{"formula": "BaSr2Ga4O9", "sg": "R32", "case": "using the BaSr2In4O9 cell parameters", "xc": "revM06", "theoretical smallest direct gap [eV]": 4.240}